Calculated properties

InGa₃PSb₃ in P3m1 by DFT-r2SCAN → V/N 28 Å³ per atom
Al₄Si₃GeP₄ in Cm by DFT-HSE06 → formation enthalpy -0.4 eV atom⁻¹